{"compound": "monoclinic PdSn₄S₃", "space_group": "Pm", "method": "r2SCAN+rVV10", "layer spacing in the crystal [Å]": 11.49, "shortest contact between layers [Å]": 3.39}